[PET-OMat-S (machine-learned potential)] Ir3 Ni5 (Cmm2, No. 35) (remark: without LO-TO splitting): highest zone-center phonon = 255 cm-1
[LDA] As1 Bi1 Ge1 Hg1 (R3m, No. 160): volume = 29.2 Å³/atom